Compound  System  Method  Remark  Standard deviation of the site-dependent formation energy for the charge state q = -1 [eV]
Cl interstitial in low-density amorphous InGaZnO4 (5.53 g/cm³)  Fermi energy at EC, chemical potential set by ½Cl2  DFT (r2SCAN)  a learned potential made the glass; not checked against measurements  0.35